Computed values

crystal & system & method & result \\
\hline
4H-SiC(0001), with one OH on each top Si atom & recoil ejection of OH from the surface, OH with 1 O-Si bond to the surface given a translational kick straight out along the normal, its O starting 0.41 Å under the highest atom, in a 0.98 nm² cell at 0 K & DFT-r2SCAN & d(O–Si) for the bond to the surface before the kick 1.66 Å; O-H bond length within the group (before the kick) 0.97 Å; net charge of the group from Bader analysis before the impulse -0.80 e; q_Bader of the kicked O (before the kick) -1.47 e \\
α-quartz SiO2(10-10) with 7.6 vicinal silanols per nm² & recoil ejection of OH from the surface, OH with 1 O-Si bond to the surface given a translational kick straight out along the normal, its O starting 0.01 Å under the highest atom, in a 1.31 nm² cell at 0 K & DFT-r2SCAN & d(O–Si) for the bond to the surface before the kick 1.62 Å; O-H bond length within the group (before the kick) 0.98 Å; net charge of the group from Bader analysis before the impulse -0.80 e; q_Bader of the kicked O (before the kick) -1.51 e; average Bader charge on the bonded Si neighbours prior to recoil 3.22 e \\